DFT-r2SCAN gives the (013) surface of Sr5Rh14B10 (space group Fmmm) a work function of 3.12 eV. r2SCAN+rVV10 predicts that CaMgTl(101) surface (space group Pnma) has a work function of 3.09 eV. DFT-r2SCAN gives Al₁₂Si(211) surface (space group Im-3) a work function of 4.21 eV. DFT-r2SCAN predicts that SmGa(100) surface (space group Fm-3m) has a work function of 3.76 eV. DFT-r2SCAN gives the (20-1) surface of Cu7Au5 (space group C2/m) a work function of 4.76 eV. DFT-r2SCAN predicts that YNbN₂(112) surface (space group Pnma) has a work function of 3.59 eV. r2SCAN+rVV10 gives NbBe(221) surface (space group Pm-3m) a work function of 4.01 eV. r2SCAN+rVV10 gives ScPt₂Si(112) surface (space group Cmcm) a work function of 4.65 eV.